| Formula | Symmetry | Theory | Remark | Energy relative to the composition-weighted average of CuI2Br and CuI2Cl in their P21/m forms [meV per atom] |
|---|---|---|---|---|
| ordered CuI2Br0.5Cl0.5 | Pm | rSCAN | doubtful: it includes the strain energy of another functional's geometry | 1.973 |